{"compound": "Ge1 V1 Y1", "space_group": "P4/nmm, tetragonal", "method": "r²SCAN", "shear modulus [GPa]": 60.8, "Young's modulus [GPa]": 152, "Poisson ratio": 0.25, "density [g/cm³]": 6.05, "hydrostatic bulk modulus [GPa]": 101, "universal anisotropy index": 1.1}
{"compound": "As2 Fe1 In1 O8", "space_group": "I-4m2, tetragonal", "method": "r2SCAN+U", "shear modulus [GPa]": 64.3, "Young's modulus [GPa]": 170, "Poisson ratio": 0.32, "density [g/cm³]": 5.42, "hydrostatic bulk modulus [GPa]": 155, "universal anisotropy index": 0.76}